Simulation summary

r2SCAN+U predicts that a neutral Ti vacancy in Cs₄Ti₃Cl₁₀ (cesium titanium chloride) (#64) has a total magnetic moment change ΔM upon vacancy formation of 4 Bohr magnetons.